DFT results

Fe3NiP3 (space group Pnma)
functional: DFT-r2SCAN
bulk modulus K: 162 GPa

Zr-Pt compound ZrPt (space group P4/nmm), (210) slab
functional: DFT-r2SCAN
specific surface energy: 1.7 J/m^2